First-principles data

We ran mBEEF on Zr₃Si₂Ge (space group C2/c) (remark: doubtful: it includes the strain energy of another functional's geometry) and found that its ΔE_mix vs. Cmcm ZrSi and Cmcm ZrGe is 9.941 meV per atom.